* shorted FeCAP made of (111)-oriented Pca21 ZrO2 and Ru(0001) electrodes, 6 cation planes thick, hcp Ru strained to fit the film, abrupt single-domain model, polarization counted from cubic fluorite, with 1/2 F added for each outermost cation at its top interface, polarized away from the top interface: r2SCAN+rVV10 (remark: not checked against measurements; includes any change in the interface's reconstruction) energy change from the stoichiometric interface (relative to F2 at 0 K, uncorrected) -3.40 eV per F added